DFT results

trigonal CsKBr₂(11-20) slab (P-3m1), 7.1 Å film / HSE06@PBE / ionization potential 6.28 eV
chalcopyrite CdGeP2 (I-42d), (110) surface, 4.0 Å film / DFT (r2SCAN) / ionization potential 5.82 eV
trigonal In₃GaN₃As(11-20) slab (P3m1), 7.1 Å film / r2SCAN+rVV10 / ionization potential 4.72 eV
MoSeTe (P63mc), sheet, 1 layer / DFT (r2SCAN) (remark: doubtful) / ionization potential 5.72 eV
orthorhombic W₂S₃Te (Pmn2₁), 2D sheet, 1 layer / PBE+D3(BJ) (remark: doubtful) / ionization potential 5.81 eV
hexagonal MgLiP(10-10) slab (P-62m), 11.3 Å film / DFT (PBE) / ionization potential 3.77 eV
monoclinic Ga₃AlP₂As₂(010) slab (Cm), 3.9 Å film / DFT (PBEsol) / ionization potential 5.50 eV
Mg2AsCl (R3m), (11-20) surface, 10.9 Å film / DFT (PBE) / ionization potential 4.51 eV